formula & symmetry & case & functional & remark & result \\
\hline
N in place of one Si atom 0.4 Å below the Si-terminated TaSi2(10-12) surface & - & N relaxes off the site & RPBE on rescaled rev-vdW-DF2 geometries & the same calculation in rev-vdW-DF2 missed its lab check on pure metals & energy change on replacing one silicon atom with nitrogen drawn from gaseous NH₃ less 3/2 H₂, the removed atom going to solid silicon 1.21 eV; segregation energy ΔE_seg referenced to a like site 4.2 Å beneath the surface (negative values favour this site) -2.16 eV \\
low-density amorphous structure of InGaZnO₄ at 4.75 grams per cubic centimetre & - & In atom (with a share of the trapped electrons; neighbours O at 2.11, 2.15, 2.20 and 2.24 Å; nearest metal Ga at 2.88 Å; 1.74 Å from the defect) at an O vacancy (charge 0; the missing O was bonded to 2 In and 1 Ga; nearest metals Ga at 1.4 Å, In at 1.7 Å, In at 2.3 Å, Ga at 3.3 Å and Zn at 3.8 Å) & r2SCAN ΔSCF & not checked against measurements; a learned potential made the glass & XPS chemical shift ΔEb of the In 3d level relative to its mean in the defect-free film -0.32 eV \\
amorphous InGaZnO_x (In/Ga/Zn molar ratio 4/1/1) & - & In atom (bonded to 6 O; 3.05 Å from the defect) at interstitial H (charge -1; as H on metal; nearest metals In at 1.8 Å, Zn at 2.1 Å, In at 2.6 Å, Zn at 2.8 Å and In at 3.0 Å) & r²SCAN & such values missed their lab check, which had only other elements; a learned potential made the glass; usually not the lowest form at this charge & ¹¹⁵In quadrupole coupling C_Q (eQV_zz/h) -163 MHz; quadrupolar asymmetry parameter ηQ 0.70 \\
bare TiN(100) & - & reaction SiMe2(tBu)(NMe2) → C8H20NSi* + H* (by C-H scission, on the surface's metal atoms; SiMe2(tBu)(NMe2) = (tert-butyl)(dimethylamino)dimethylsilane), 1.16 nm² cell & r2SCAN+rVV10 & not checked against measurements & reaction energy to the adsorbed products, relative to the separated reactants -0.43 eV \\
amorphous In-Ga-Zn oxide (In:Ga:Zn = 5:1:3) & - & Zn atom (bonded to 3 O; 3.31 Å from the defect) at interstitial H (charge -1; as a hydroxyl; nearest metals Zn at 2.4 Å, Zn at 2.4 Å, In at 2.7 Å, In at 2.7 Å and Ga at 2.7 Å) & LAK on r2SCAN geometries & such values missed their lab check; a learned potential made the glass; it may ionize in a larger cell; metals trap two of the electrons, and in HSE06 such forms are almost never as stable as charge +1 & ⁶⁷Zn NMR quadrupolar coupling parameter C_Q 55.4 MHz \\
the gas-phase ion-pair formation e⁻ + AlFI → AlI⁺ + F⁻ + e⁻ & - & - & r2SCAN-D4//ωB97X-D3(BJ) & not checked against measurements & thermodynamic threshold energy at 0 K 10.19 eV \\
NO* on Al/Rh-terminated RhAl(110) & - & 1.01 nm² cell & RPBE//rev-vdW-DF2 & not checked against measurements; at best metastable in rev-vdW-DF2 & average E_ads at 15.8 adsorbates/nm², negative for exothermic adsorption -0.26 eV \\
interstitial hydrogen in amorphous gallium zinc oxide (Ga:Zn = 5:1) & - & 174-atom sample no. 5, Fermi level at the conduction band minimum, against ½H2 & HSE & a learned potential made the glass; the activation energy is too high, to judge by measurements & sum of the lowest formation energy and the long-range migration barrier, charge +1 0.99 eV \\
the reaction SiH2CH3* → CH3* + SiH2* on Co/Si-terminated CoSi(100) & - & - & RPBE//rev-vdW-DF2 & not checked against measurements & ΔE_rxn (species adsorbed separately) 0.36 eV \\
amorphous SiO₂ surface bearing 4.1 OH groups per nm² & - & reaction [C2H3O2]* + HfI4 → I* + [C2H3O2]HfI3 at a full inhibitor layer of acetic acid (bound by AcOH + OH* → C2H3O2* + H2O; 3.4 per nm²), less one molecule per cell,, 1.45 nm² cell, gas at 10 Pa & transition-state theory on optB88-vdW//r2SCAN+rVV10 & not checked against measurements; one patch of a glass that a learned potential made; the slab has a lower form; with estimated vibrations & log k (base 10, k in s⁻¹) for the surface reaction from the adsorbed state at 250 °C -3.0 \\
AlH(CH₃)₂F* + TiF₃* → Ti(CH₃)F₃* + AlH(CH₃)F* step on the (110) surface of Al₃Ti with Al termination & - & - & rev-vdW-DF2 & this method puts whole depositions too far uphill & ΔE_rxn (species adsorbed separately) -0.68 eV \\
bare (0001)-oriented ruthenium surface & - & C atom (in C3H7Cl2Si; bonded to 2 H, C and Si) of reacted Si(nPr)Cl3 (split into C3H7Cl2Si (on Ru) and Cl (on Ru)), coverage 0.99 per nm² & r2SCAN+rVV10 & other products may be lower & bond distance R(C–H) 1.10 Å; interatomic distance between bonded C atoms 1.53 Å; bond distance R(C–Si) 1.87 Å; height z (z = 0 at the top heavy atom of the adsorbate-free surface) 3.7 Å \\
AlCl₂* → AlCl* + Cl* on Mo(110) & - & - & harmonic transition-state theory on rev-vdW-DF2 & this method missed its lab check on barriers & log10 k_fwd (s⁻¹) at 200 °C 12.3; log10 k_fwd (s⁻¹) at 300 °C 12.3; log10 k_fwd (s⁻¹) at 400 °C 12.3; log₁₀(k_−1/s⁻¹), reverse step, per site with θ = 1 for each reacting adsorbate, T = 300 °C 6.4 \\
a Si vacancy near the interface of HfO2 on Si(001) & - & 4.6 Å into the Si from interface 1, the upper (001) face of Si against HfO2, at a site bonded to 4 Si & HSE & one site in one model; the defect moves or rebonds away from this site; not converged with the cell's size; this method missed its lab check & vertical (Franck–Condon) transition level from charge state -1 to 0, above EV of Si 0.44 eV; mass-weighted atomic displacement on charge capture or emission, ΔQ (0/-1) 6.0 amu^½ Å \\
LuNiSi₂ (lutetium nickel silicide) & Cmcm, no. 63 & r2SCAN structure, axes a < c < b & HSE & - & Sharvin conductance per unit area through the (111) plane 0.549 ×10¹⁵ S/m² \\
[TiF(OH)₃(H₂O)₂]⁰(aq) & - & octahedral, singlet & ωB97M-V/SMD//B3LYP-D4 with 12 explicit outer waters & - & combined IAO charge of all outer-sphere H2O molecules 0.08 e \\
CH₃(ads) on Ir(111) (1.9 CH3C5H4/nm² preadsorbed) & - & 1.61 nm² cell & r2SCAN+rVV10//rev-vdW-DF2 & the same calculation in rev-vdW-DF2 missed its lab check on clean surfaces & ΔE_ads (negative for stable adsorption) -2.14 eV \\
clean (2 × 1) Si(001) surface & - & band of the As-H stretch of AsH2 bonded to Si (2 modes per cell) at the reacting site after the step AsH3(g) → AsH2* + H* (at the two atoms of one dimer (bare Si and bare Si)), 2.4 nm² cell & GGA-PBEsol & the product may have lower forms & ω_harm (intensity-weighted mean) 2057 1/cm \\
gas-phase dissociative ionization e⁻ + SiMe(OMe)2 → Si(OMe)2⁺ + CH3 + 2 e⁻ & - & - & ωB97M-V//ωB97X-D3(BJ) & not checked against measurements & thermodynamic threshold energy at 0 K 10.15 eV \\
bare (010) surface of NiSi (space group Pnma, b < a and b < c) & - & Zr atom (bonded to 4 Cl, and to 2 Si and 3 Ni of the surface) of intact adsorbed ZrCl4, coverage 0.89 per nm² & r2SCAN on r2SCAN+rVV10 geometries & the thin slab distorts; the surface is metastable, as it has a lower form; a bond of the surface opens & ground-state Bader charge of Zr 2.05 e; net Bader charge of the core-ionized zirconium atom, core-hole charge included 1.66 e; adsorbate's uptake of Bader electrons in response to core ionisation (overstates the charge transfer) 1.24 \\
amorphous HfO2 with 6.7 OH per nm² & - & reaction [C2H5O]* + MoO2Cl2 → Cl* + [C2H5O]MoO2Cl at a full inhibitor layer of ethanol (bound by EtOH + OH* → C2H5O* + H2O; 5.9 per nm²), 1.19 nm² cell, gas at 10 Pa & transition-state theory on rev-vdW-DF2//r2SCAN+rVV10 & not checked against measurements; from a constrained structure, not a true saddle; one patch of a glass that a learned potential made; the constraint may raise the top; with estimated vibrations & activation energy for reaction out of the adsorbed state from the Arrhenius equation at 400 °C 0.49 eV; log k (base 10, k in s⁻¹) for the surface reaction from the adsorbed state at 400 °C 8.0; decadic logarithm of the reaction probability per incident molecule at 400 °C -6.0 \\
wurtzite AlN & P6₃mc, no. 186 & N-site P (P_N), charge +3, spin 1/2, about C1 symmetry, nucleus: Al with 3 N at 1.83 to 1.86 Å and 1 P at 2.49 Å, 2.49 Å from the atom with the most spin & DD-PBE0 on HSE06 geometries & a lower, rearranged state exists & e²qQ/h of ²⁷Al 20.8 MHz; local spin population from Voronoi analysis 0.054 electrons \\
InAs(110) clean surface & - & reaction Sb (adatom) + As (top layer) → Sb (top layer) + As (adatom) (an adatom's exchange into the top layer), 1.57 nm² cell & rev-vdW-DF2//r2SCAN+rVV10 & not checked against measurements; a lower path may exist & activation energy Ea 0.83 eV; activation energy of the reverse reaction 0.47 eV \\
SiH₄/Cu(111) & - & - & detailed balance with unit sticking on rev-vdW-DF2 & this method missed its lab check on binding energies & log10(k_des/s⁻¹) at 200 °C 12.5; log10(k_des/s⁻¹) at 300 °C 12.9; log10(k_des/s⁻¹) at 400 °C 13.2 \\